DFT results

According to rev-vdW-DF2, incoming H atom adsorbed on Mo(110) with 10.7 CO per nm² already on the surface (1.12 nm² cell) has a net Bader charge of the adsorbate of -0.37 e, a ΔΦ (after minus before adsorption) of 0.00 eV and a highest unscaled harmonic adsorbate frequency ω_max of 1271 cm^-1. At the rev-vdW-DF2 level, adsorbed Ir(CH2CHCH)(CO)3 on Ir(100) shows a net Bader charge of the adsorbate of -0.38 e, an adsorption-induced work function shift Δφ for a surface area of 1.86 nm² per adsorbate of -0.06 eV and a highest unscaled harmonic adsorbate frequency ω_max of 3023 cm^-1.